DFT results

At the rev-vdW-DF2 level, SiBrCH₃* → SiCH₃* + Br* on the Si-terminated Mo₅Si₃(110) surface shows a Si-Br bond length in the transition state (breaking bond) of 2.75 angstrom, a ν‡ (magnitude of the imaginary frequency, fixed slab) of 89 1/cm, a net Bader charge of the adsorbate at the transition state of -0.30 e and a ZPE(TS) − ZPE(reactant state) of -0.01 eV.